At the PBEsol+D3(BJ) level, Li2SrO2 (P-3m1) shows a mean atomic volume of 11 Å^3/atom.

According to r2SCAN-L, BaAg$_2$ZnSn (No. 44) has a computed bandgap energy of 0.0 eV.